Q: What does r²SCAN give for a neutral N vacancy defect (VN) in Cr3N2 in R-3c, #167 (40-atom cell) (remark: doubtful: the average over energy may be far from the value at the Fermi level itself, and can even change the other way)?
A: The density of states within about 0.4 eV of the Fermi level is 1.000 states/eV per atom.

Q: What does GGA-PBEsol give for Ir2PdZn4 in I4/mmm?
A: The density of states within about 0.4 eV of the Fermi level is 0.260 states/eV per atom.

Task: estimate the SCAN+rVV10 result for CaGa4Ni in Pmma, #51.
Answer: density of states within about 0.4 eV of the Fermi level 0.296 states/eV per atom

Q: What does r²SCAN+SOC give for a W atom occupying an In lattice site (WIn) in TiAl3-type InPd3 in I4/mmm, #139 (1 in 8)?
A: The density of states within about 0.4 eV of the Fermi level is 0.463 states/eV per atom.

Q: What does r²SCAN+SOC give for neutral Ga on the Sn site (GaSn) in Al3Ba5Ga2Sn in P-6m2, #187 (44-atom cell) (remark: doubtful)?
A: The density of states within about 0.4 eV of the Fermi level is 0.440 states/eV per atom.

Q: What does BEEF-vdW give for Al3Nb2Pt in P6_3/mmc, #194?
A: The density of states within about 0.4 eV of the Fermi level is 0.435 states/eV per atom.

Q: What does rev-vdW-DF2 give for neutral Ga on the Nb site (GaNb) in GaNbZn2 in P4/mmm, #123 (32-atom cell)?
A: The density of states within about 0.4 eV of the Fermi level is 0.245 states/eV per atom.

Task: estimate the mBEEF result for RhV8 in I4/mmm, #139.
Answer: density of states within about 0.4 eV of the Fermi level 1.157 states/eV per atom

Q: What does DFT-LDA give for an As atom occupying an In lattice site (AsIn) in InNTi2 in P6_3/mmc, #194 (25% As)?
A: The density of states within about 0.4 eV of the Fermi level is 0.539 states/eV per atom.

Task: estimate the HSE result for Sn substituting for Al in AlB2 in P6/mmm (1 in 8).
Answer: density of states within about 0.4 eV of the Fermi level 0.125 states/eV per atom

Q: What does HSE give for a Re atom occupying an In lattice site (ReIn) in beta-W-type InNb3 (1 in 8)?
A: The density of states within about 0.4 eV of the Fermi level is 0.907 states/eV per atom.

Task: estimate the r²SCAN result for HfNb2O8V in Cmmm, #65.
Answer: density of states within about 0.4 eV of the Fermi level 0.177 states/eV per atom, spin polarisation near the Fermi level 89.63 % and largest spin moment on one atom 1.676 μB

Q: What does optPBE-vdW give for neutral P on the Bi site (PBi) in Bi2La2PSc2 in I4/mmm, #139 (35-atom cell)?
A: The density of states within about 0.4 eV of the Fermi level is 0.946 states/eV per atom.

Q: What does HSE give for a B atom occupying a S lattice site (BS) (next to 1 Ca and 3 Mo) in CaMo6S8 in R-3, #148 (1 in 16)?
A: The density of states within about 0.4 eV of the Fermi level is 0.264 states/eV per atom.

Task: estimate the GGA-PBEsol result for As substituting for N (6-fold site) in Y4TaN5 in I4 (1 in 20).
Answer: density of states within about 0.4 eV of the Fermi level 0.231 states/eV per atom

Q: What does HSE give for Ta2W3 in Fmmm, #69?
A: The density of states within about 0.4 eV of the Fermi level is 0.500 states/eV per atom.

Q: What does HSE give for a neutral Pd-on-Ag antisite (8-fold site) in PdAgO3 in Cmmm (30-atom cell)?
A: The density of states within about 0.4 eV of the Fermi level is 0.240 states/eV per atom.

Task: estimate the optPBE-vdW result for a Zr atom occupying a La lattice site (ZrLa) in Ag3LaZn2 in P6_3/mmc, #194 (1 in 6).
Answer: density of states within about 0.4 eV of the Fermi level 0.476 states/eV per atom

Q: What does HSE give for an Y atom occupying a La lattice site (YLa) in Al4Au3GaLa2 in C222, #21 (1 in 6)?
A: The density of states within about 0.4 eV of the Fermi level is 0.355 states/eV per atom.

Task: estimate the HSE result for a Hg atom occupying an Au lattice site (HgAu) (next to 2 Au and 4 Pt) in Au5Ba2Pt5 in Pmmm, #47 (20% Hg).
Answer: density of states within about 0.4 eV of the Fermi level 0.270 states/eV per atom

Q: What does HSE give for GeLa2Zn in Fm-3m, #225?
A: The density of states within about 0.4 eV of the Fermi level is 0.517 states/eV per atom.

Task: estimate the GGA-PBEsol result for GdIn in R-3m, #166 (remark: doubtful).
Answer: density of states within about 0.4 eV of the Fermi level 1.739 states/eV per atom

Task: estimate the HISS result for a neutral Ta vacancy defect (VTa) in NbTaTi in P3m1, #156 (27-atom cell).
Answer: density of states within about 0.4 eV of the Fermi level 0.971 states/eV per atom

Q: What does HSE06+D3(BJ) give for an I atom occupying a S lattice site (IS) (site 4 of 10) in Hf2NbS10Zr2 in P3m1, #156 (1 in 30)?
A: The density of states within about 0.4 eV of the Fermi level is 0.241 states/eV per atom.